r²SCAN, against HSE06's band edges gives the point defect Si<sub>Mg</sub> in forsterite (Mg<sub>2</sub>O<sub>4</sub>Si) a donor level below the CBM of 1.77 eV and an ionization energy of the deepest defect level, measured from the nearer band edge of 1.77 eV. r²SCAN, against HSE06's band edges gives the point defect Cu<sub>Ti</sub> in O<sub>8</sub>Ti<sub>3</sub>Zn<sub>2</sub> in P6<sub>3</sub>mc a donor level below the CBM of 3.31 eV, an acceptor ionisation energy (E<sub>A</sub> − E<sub>V</sub>) of 1.04 eV and an ionization energy of the deepest defect level, measured from the nearer band edge of 1.93 eV. r²SCAN, against HSE06's band edges gives the point defect Cr<sub>Ti</sub> in LN-type O<sub>3</sub>TiZn a donor level below the CBM of 3.01 eV, an acceptor ionisation energy (E<sub>A</sub> − E<sub>V</sub>) of 1.96 eV and an ionization energy of the deepest defect level, measured from the nearer band edge of 1.96 eV. r²SCAN, against HSE06's band edges predicts that the point defect C<sub>i</sub> in Mg<sub>2</sub>O<sub>3</sub>Sr in Immm has a donor level below the CBM of 2.30 eV, an acceptor ionisation energy (E<sub>A</sub> − E<sub>V</sub>) of 3.66 eV and an ionization energy of the deepest defect level, measured from the nearer band edge of 2.30 eV. r²SCAN, against HSE06's band edges gives the point defect N<sub>O</sub> in wurtzite OZn a donor level below the CBM of 1.71 eV, an acceptor ionisation energy (E<sub>A</sub> − E<sub>V</sub>) of 1.57 eV, an ionization energy of the deepest defect level, measured from the nearer band edge of 0.96 eV, a defect emission peak energy of 1.16 eV and a classical capture barrier height in the configuration coordinate diagram of 0.82 eV. r²SCAN, against HSE06's band edges predicts that vanadium incorporated on the Al sublattice in AlPSZn in R3m has a donor level below the CBM of 2.39 eV, an acceptor ionisation energy (E<sub>A</sub> − E<sub>V</sub>) of 2.50 eV and an ionization energy of the deepest defect level, measured from the nearer band edge of 0.62 eV. r²SCAN, against HSE06's band edges predicts that Tc on Si's site in clinopyroxene ZnSiO3 in C2/c has a donor level below the CBM of 2.40 eV, an acceptor ionisation energy (E<sub>A</sub> − E<sub>V</sub>) of 4.43 eV and an ionization energy of the deepest defect level, measured from the nearer band edge of 2.40 eV. r²SCAN+rVV10, against HSE06's band edges predicts that the point defect Li<sub>Sn</sub> in OSn in Pmn2<sub>1</sub> has a donor level below the CBM of 2.05 eV. r²SCAN+rVV10, against HSE06's band edges predicts that Bi on Sn's site in 4H-SnS2 in P63mc has a donor level below the CBM of 1.40 eV, an acceptor ionisation energy (E<sub>A</sub> − E<sub>V</sub>) of 1.17 eV, an ionization energy of the deepest defect level, measured from the nearer band edge of 0.98 eV, a defect emission peak energy of 0.89 eV and a classical capture barrier height in the configuration coordinate diagram of 0.69 eV. r²SCAN+rVV10, against HSE06's band edges predicts that the point defect Cl<sub>i</sub> in Bi<sub>2</sub>Se<sub>5</sub>Sr<sub>2</sub> in P-3m1 has a donor level below the CBM of 0.52 eV, an acceptor ionisation energy (E<sub>A</sub> − E<sub>V</sub>) of 0.72 eV and an ionization energy of the deepest defect level, measured from the nearer band edge of 0.52 eV. r²SCAN, against HSE06's band edges predicts that the point defect Cr<sub>Ge</sub> in Ag<sub>2</sub>CdGeS<sub>4</sub> in Pna2<sub>1</sub> has a donor level below the CBM of 1.54 eV, an acceptor ionisation energy (E<sub>A</sub> − E<sub>V</sub>) of 1.60 eV and an ionization energy of the deepest defect level, measured from the nearer band edge of 0.46 eV. r²SCAN, against HSE06's band edges gives the point defect Ga<sub>P</sub> in MgP<sub>2</sub> in Pna2<sub>1</sub> a donor level below the CBM of 1.56 eV, an acceptor ionisation energy (E<sub>A</sub> − E<sub>V</sub>) of 1.47 eV, an ionization energy of the deepest defect level, measured from the nearer band edge of 0.58 eV, a defect emission peak energy of 1.22 eV and a classical capture barrier height in the configuration coordinate diagram of 1.48 eV. r²SCAN+rVV10, against HSE06's band edges predicts that the point defect C<sub>i</sub> in monoclinic As<sub>2</sub>Te<sub>3</sub> has a donor level below the CBM of 0.50 eV and an ionization energy of the deepest defect level, measured from the nearer band edge of 0.26 eV. r²SCAN, against HSE06's band edges gives the point defect Sn<sub>Ge</sub> in Ge<sub>2</sub>O<sub>6</sub>Sn in C2/c a donor level below the CBM of 3.36 eV and an ionization energy of the deepest defect level, measured from the nearer band edge of 0.86 eV. a hydrogen-like model (on r²SCAN's band mass) gives the point defect Na<sub>i</sub> in As<sub>4</sub>BeCdGe<sub>2</sub> in I-4 (remark: a hydrogen-like estimate) a donor level below the CBM of 0.01 eV and an ionization energy of the deepest defect level, measured from the nearer band edge of 0.01 eV. r²SCAN, against HSE06's band edges predicts that Rh on Si's site in 8H-SiC in P63mc has a donor level below the CBM of 0.84 eV, an acceptor ionisation energy (E<sub>A</sub> − E<sub>V</sub>) of 2.30 eV and an ionization energy of the deepest defect level, measured from the nearer band edge of 0.84 eV. r²SCAN, against HSE06's band edges predicts that interstitial Cu in calcite-type InBO3 in R-3c has a donor level below the CBM of 1.27 eV and an ionization energy of the deepest defect level, measured from the nearer band edge of 1.38 eV. r²SCAN, against HSE06's band edges gives the point defect As<sub>S</sub> in AgBHg<sub>2</sub>S<sub>4</sub> in Pmn2<sub>1</sub> a donor level below the CBM of 0.88 eV, an acceptor ionisation energy (E<sub>A</sub> − E<sub>V</sub>) of 0.80 eV and an ionization energy of the deepest defect level, measured from the nearer band edge of 0.80 eV. r²SCAN, against HSE06's band edges gives the point defect Ag<sub>Al</sub> in Al<sub>2</sub>CS in I-42d a donor level below the CBM of 2.00 eV, an acceptor ionisation energy (E<sub>A</sub> − E<sub>V</sub>) of 1.50 eV, an ionization energy of the deepest defect level, measured from the nearer band edge of 1.02 eV, a defect emission peak energy of 1.21 eV and a classical capture barrier height in the configuration coordinate diagram of 1.29 eV. r²SCAN+rVV10, against HSE06's band edges predicts that Be on Si's site in SiSeS in P21/c has a donor level below the CBM of 3.28 eV, an acceptor ionisation energy (E<sub>A</sub> − E<sub>V</sub>) of 1.60 eV and an ionization energy of the deepest defect level, measured from the nearer band edge of 1.78 eV. r²SCAN, against HSE06's band edges predicts that the point defect H<sub>i</sub> in As<sub>6</sub>BaPt<sub>4</sub> in C2/c has a donor level below the CBM of 0.03 eV, an ionization energy of the deepest defect level, measured from the nearer band edge of 0.03 eV and a formation energy of H_i⁺ at the VBM of 1.11 eV. a hydrogen-like model (on r²SCAN+rVV10's band mass) predicts that the point defect Na<sub>i</sub> in galena (PbS) (remark: a hydrogen-like estimate) has a donor level below the CBM of 0.00 eV and an ionization energy of the deepest defect level, measured from the nearer band edge of 0.00 eV. r²SCAN, against HSE06's band edges gives the point defect Ga<sub>Sn</sub> in BeMgP<sub>4</sub>Sn<sub>2</sub> in I-4 a donor level below the CBM of 1.79 eV, an ionization energy of the deepest defect level, measured from the nearer band edge of 0.16 eV, an acceptor ionisation energy (E<sub>A</sub> − E<sub>V</sub>) of 0.16 eV, a classical capture barrier height in the configuration coordinate diagram of 1.90 eV and an E<sub>peak</sub> of the acceptor emission of 1.44 eV. r²SCAN+rVV10, against HSE06's band edges gives the point defect Na<sub>i</sub> in dehydroxylated pyrophyllite (Al<sub>2</sub>O<sub>11</sub>Si<sub>4</sub>) a donor level below the CBM of 1.03 eV and an ionization energy of the deepest defect level, measured from the nearer band edge of 1.03 eV.